Within r²SCAN+rVV10, Cs3ErTe3 (C2/m) (remark: 4f moments left out) is found to have a magnetic moment per atom of 0.0 Bohr magnetons per atom.